DFT results

formula, space group, system, method, remark, result, measured
orthorhombic MgPb2Se2Te, Imm2, ε_biax = -1.5% in the (010) plane, PBEsol, -, d_max from Pb to its first coordination shell 3.197 Å; lattice strain perpendicular to the (010) planes 0.347 %, -
tetragonal PbBe2Ge2, P4/nmm, -, LDA, -, enthalpy of formation 0.26 eV per atom, -
hexagonal Sm (samarium), P6_3/mmc, -, PBE, -, frequency of the lowest Γ-point optical mode (negative values denote imaginary frequencies) 48.26 cm^-1, -
tetragonal MgLu2O4, I4/mmm, at 4.5 GPa, PBEsol, -, calculated Eg^dir 3.530 eV, -
rhombohedral Mo3Co8Al, R3m, -, PET-OMat-S (machine-learned potential), without LO-TO splitting, highest optical phonon frequency at Γ 401 cm^-1, -
NaLi3H8N4, C2, at 4.5 GPa, HSE06, -, calculated E_gap 4.79 eV, -
cubic La2MnTiO6, Fm-3m, -, PET-OMat-S (machine-learned potential), -, bulk modulus 142 GPa, -
hexagonal AgIn, P-6m2, uniaxial [11-20] strain of +1%, PBEsol, -, mean atomic volume 20.0 Å3/atom, -
InAl2P3, Cmc21, -2.25% biaxial strain in the (001) plane, PBE, -, mean atomic volume 21.7 Å3/atom, -
wurtzite cadmium telluride, -, -, MACE-MPA-0+D3(BJ) (machine-learned potential), -, GH 10.26 GPa; E_VRH 28.24 GPa; elastic constant C11 52.57 GPa; elastic constant C12 35.32 GPa; elastic constant C13 25.42 GPa; elastic constant C33 65.12 GPa, "CdTe (F-43m): shear modulus = 14.2 GPa; CdTe (cubic, F-43m): Young's modulus = 36.52 GPa"
orthorhombic SnPbSi2O8, Imm2, -, mBJ, -, reciprocal of the direction-averaged inverse hole effective mass 1.837 mₑ, -
Zn3S2Se, R3, -, r2SCAN, -, average electron effective mass 0.18 mₑ, -